First-principles data

IrYZn [Cmcm] by HSEsol → theoretical band-gap energy 0.00 eV